Computed values

rhombohedral Ti2Al3Pt3 (space group R-3m), superlattice with a 2 + 2 repeat by HSE06 hybrid DFT (remark: doubtful: the average over energy may be far from the value at the Fermi level itself, and can even change the other way) -> electronic DOS in a window of about ±0.4 eV centered on the Fermi energy 0.479 states/eV per atom
Pt3Rh3Mg4In2 (space group P4/mmm), 1 + 1 superlattice by rev-vdW-DF2 (remark: doubtful) -> electronic DOS in a window of about ±0.4 eV centered on the Fermi energy 0.277 states/eV per atom
monoclinic Hf4Mo (space group C2/m) by AM05 -> electronic DOS in a window of about ±0.4 eV centered on the Fermi energy 1.029 states/eV per atom
orthorhombic Y2SiGe (space group Amm2), superlattice with a 1 + 1 repeat by r2SCAN meta-GGA -> electronic DOS in a window of about ±0.4 eV centered on the Fermi energy 0.473 states/eV per atom
orthorhombic MgCdTe2 (space group Pmmm), superlattice with a 3 + 3 repeat by r2SCAN meta-GGA -> electronic DOS in a window of about ±0.4 eV centered on the Fermi energy 0.279 states/eV per atom
cubic YOs2 (space group Fd-3m) by r2SCAN meta-GGA -> electronic DOS in a window of about ±0.4 eV centered on the Fermi energy 0.935 states/eV per atom
γ-CuTi-type TiAg by DFT (PBEsol) (remark: doubtful: the average over energy may be far from the value at the Fermi level itself, and can even change the other way) -> electronic DOS in a window of about ±0.4 eV centered on the Fermi energy 0.584 states/eV per atom
monoclinic W2Pt2AlCu (space group P2_1/m), superlattice with a 2 + 2 repeat by DFT-LDA -> electronic DOS in a window of about ±0.4 eV centered on the Fermi energy 0.538 states/eV per atom